Simulation summary

WTaSi$_4$ (P6$_4$22) was studied in DFT-r2SCAN, where its net magnetic moment μ equals 0.0 μ_B/atom. Co$_8$Ge (I4/mmm) was studied in DFT-r2SCAN, where its net magnetic moment μ equals 1.6 μ_B/atom. Nb$_8$Ta$_4$Cu$_{13}$O$_{36}$ (C2/m) was studied in DFT-r2SCAN, where its net magnetic moment μ equals 0.0 μ_B/atom. Within DFT-r2SCAN, cobalt monosilicide (CoSi) (Cmcm) is found to have a net magnetic moment μ of 0.0 μ_B/atom. B$_2$TeO$_6$ (P$\bar{3}$) was studied in DFT-r2SCAN, where its net magnetic moment μ equals 0.0 μ_B/atom. Within r2SCANh, Ti$_3$ZrSr$_4$O$_{12}$ (Pmmm) is found to have a net magnetic moment μ of 0.0 μ_B/atom. Zn$_2$Ni$_5$LiGeAs (R3m) was studied in r2SCAN+rVV10, where its net magnetic moment μ equals 0.0 μ_B/atom. Sn$_4$TeSe$_3$ (P2$_1$3) was studied in r2SCAN+rVV10, where its net magnetic moment μ equals 0.0 μ_B/atom. dibasic strontium phosphate (SrHPO$_4$) (P2$_1$2$_1$2$_1$) was studied in DFT-HSE06, where its net magnetic moment μ equals 0.0 μ_B/atom. Al$_5$Co$_2$Li$_4$ (Cmcm) was studied in DFT-r2SCAN (remark: the magnetic order is undecided), where its net magnetic moment μ equals 0.0 μ_B/atom. Within r2SCAN+rVV10, Ta4Mo3Te14 (P-62c) is found to have a net magnetic moment μ of 0.0 μ_B/atom. CdCl2 (P-3m1) was studied in r2SCAN+rVV10, where its net magnetic moment μ equals 0.0 μ_B/atom. Within DFT-r2SCAN, Hf$_2$N$_2$Po (P2$_1$/m) is found to have a net magnetic moment μ of 0.0 μ_B/atom. Within r2SCAN+U, Ge2MoO6 (P21/c) (remark: the magnetic order is undecided) is found to have a net magnetic moment μ of 0.2 μ_B/atom. Within DFT-r2SCAN, Pt$_4$La$_3$ (Immm) is found to have a net magnetic moment μ of 0.0 μ_B/atom. Within DFT-r2SCAN, Zr2NbC3 (P63/mmc) is found to have a net magnetic moment μ of 0.0 μ_B/atom. Within r2SCAN+rVV10, Rh$_4$Sb$_3$Te$_5$ (R3) is found to have a net magnetic moment μ of 0.0 μ_B/atom. TaLaSrO$_4$F$_2$ (P$\bar{1}$) was studied in DFT-r2SCAN, where its net magnetic moment μ equals 0.0 μ_B/atom. Within DFT-r2SCAN, Cs3Ta2As4O12Cl (R-3) is found to have a net magnetic moment μ of 0.0 μ_B/atom. Within DFT-r2SCAN, orthorhombic dichromium boride is found to have a net magnetic moment μ of 0.0 μ_B/atom. Al$_3$CuLa$_2$ (P6/mmm) was studied in DFT-r2SCAN, where its net magnetic moment μ equals 0.0 μ_B/atom. Within DFT-r2SCAN, Co$_3$ErSi$_2$ (Imma) (remark: 4f moments left out) is found to have a net magnetic moment μ of 0.0 μ_B/atom. HfCa$_4$N$_4$ (Cmcm) was studied in DFT-r2SCAN, where its net magnetic moment μ equals 0.0 μ_B/atom. phenacite-type zinc germanate was studied in DFT-HSE06, where its net magnetic moment μ equals 0.0 μ_B/atom.